Computed values

Formula  Space group  System  Method  Result
SrAl3Si  P4/mmm  -  r²SCAN  calculated density 3.08 g/cm³; ΔE vs. competing phases 61 meV per atom; atomization energy per atom 3.70 eV/atom; DOS at the Fermi level 0.39 per eV per atom
CaZnSn2P4  I-4  -  r²SCAN  volume per atom 25.8 Å³ per atom
ThAuSi  I41md  -  PBEsol  ωln 10.0 meV; London penetration depth λL in the clean limit 84 nm; clean-limit coherence length 90 nm; superconducting gap variation over the Fermi surface 69 %; electron–phonon coupling constant times mean square phonon energy 139 meV²
Sr2CaHg2  I4/mmm  wavelength: 633, thickness: 10  PBEsol  CIE 1976 colour parameter b* 2; metric chroma (C*) 5; solar absorptance of a flat surface 32 %; visible light transmission (VLT) at 10 nm film thickness 48 %; spectral bandwidth of optical hyperbolicity 0.00 eV; polarised reflectance contrast ΔR at 633 nm 7 points
Ag2CdO(CO3)  Pmn21  -  DD-r2SCANH with spin-orbit coupling  theoretical VBM–CBM gap 1.74 eV
Na2HfF6  P-31m  -  PBE0  ΔHf -3.54 eV/atom
BiHg2F5  Amm2  -  HSE06  theoretical VBM–CBM gap 3.74 eV
Cd2P3Cl  C2/c  -  r²SCAN  optical dielectric constant calculated with r2SCAN 7.70